GGA-PBEsol run on ordered W0.5Mo0.5S0.25Se1.75 in P3m1 finished: direction-averaged hole mass mh (harmonic mean) = 1.137 m₀
r2SCAN+D3(BJ) run on C4H10F4PbS2 in P21/c (remark: doubtful) finished: direction-averaged hole mass mh (harmonic mean) = 7.688 m₀
r²SCAN run on Na2GaBO4 in I-4 finished: direction-averaged hole mass mh (harmonic mean) = 2.719 m₀
PBEsol+U run on NaScTe2 in R-3m finished: direction-averaged hole mass mh (harmonic mean) = 0.257 m₀
TASK run on C32H22O2 in P21/c, at 2 GPa finished: direction-averaged hole mass mh (harmonic mean) = 0.750 m₀
GGA-PBEsol run on Pb2AlNbO6 in Fm-3m, +1.2% uniaxial strain along [110] finished: direction-averaged hole mass mh (harmonic mean) = 0.411 m₀, strain energy = 1.216 meV per atom, σ (uniaxial, tension positive) = 2.949 GPa
r2SCAN+rVV10 run on C16H12N2O8PtS4 in P-1, at 4 GPa (remark: doubtful) finished: direction-averaged hole mass mh (harmonic mean) = 8.472 m₀
rev-vdW-DF2 run on C4Cl3CoO4Pb in R3, on the lattice of C4Cl3CoO4Ge (remark: doubtful) finished: direction-averaged hole mass mh (harmonic mean) = 4.300 m₀
r²SCAN run on orthorhombic SnS in Pnma, -1.6% biaxial strain in the (001) plane finished: direction-averaged hole mass mh (harmonic mean) = 0.683 m₀, strain energy = 1.598 meV per atom, mean in-plane stress σ∥ (positive = tensile) = -0.621 GPa; vs experiment: unstrained SnS (orthorhombic, Pnma): hole mass = 0.95 m_e (density-of-states)
r²SCAN run on Pb3GeS4 in Pmn21 finished: direction-averaged hole mass mh (harmonic mean) = 0.684 m₀
r²SCAN run on RbKCdO2 in I4mm, -1.5% biaxial strain in the (001) plane finished: direction-averaged hole mass mh (harmonic mean) = 2.042 m₀, optical transition energy (median) = 5.932 eV, strain energy = 1.696 meV per atom, mean in-plane stress σ∥ (positive = tensile) = -0.678 GPa
r²SCAN run on ordered Mg0.25Cd0.75Te in I-42m, -0.75% biaxial strain in the (110) plane finished: direction-averaged hole mass mh (harmonic mean) = 0.294 m₀, strain energy = 0.912 meV per atom, mean in-plane stress σ∥ (positive = tensile) = -0.478 GPa
GGA-PBEsol run on ordered Mg0.25Hg0.25Zn0.5Te0.25Se0.75 in Cc finished: direction-averaged hole mass mh (harmonic mean) = 0.174 m₀, total energy with respect to the Cm configuration with 67% unlike-atom pairs = -1.517 meV per atom
r²SCAN run on C12H28NiP2Se4 in P21/c, at 1.5 GPa (remark: doubtful) finished: direction-averaged hole mass mh (harmonic mean) = 7.526 m₀
PBEsol+D3 run on ZnSiO3 in R32, -1% biaxial strain in the (0001) plane (remark: doubtful) finished: direction-averaged hole mass mh (harmonic mean) = 1.271 m₀
vdW-DF2 run on Ag2MgCl2Br2 in Cmmm (remark: doubtful) finished: direction-averaged hole mass mh (harmonic mean) = 0.712 m₀